Simulation summary

At the B2GP-PLYP-D3(BJ)//ωB97X-D3(BJ) level, the gas-phase dissociation MgCl(OtBu) → Mg(OtBu) + Cl (remark: not checked against measurements) shows a bond dissociation energy at 0 K of 4.72 eV.
At the scalar-relativistic CCSD(T) level, an isolated pair of neutral Zr and Cs atoms (lowest electronic state found, head-on collision, by centre-of-mass energy) (remark: not checked against measurements) shows a distance of closest approach at 10 eV of 1.910 angstrom, a distance of closest approach at 30 eV of 1.615 angstrom, a distance of closest approach at 100 eV of 1.282 angstrom, a distance of closest approach at 300 eV of 0.983 angstrom, a distance of closest approach at 1000 eV of 0.710 angstrom and a distance of closest approach at 3000 eV of 0.506 angstrom.